compound & symmetry & method & volume [Å³ per atom] \\
\hline
Mo2PtCo & Pmm2 & PBEsol & 13.8 \\
Sc₃CoAl₃Ge₂ & P-62m, #189 & GAM & 16.6 \\
HgGaAsS & R3m, #160 & BEEF-vdW & 25.8 \\
Sc₂CuAg₂ & I4/mmm, #139 & r2SCAN & 18.0 \\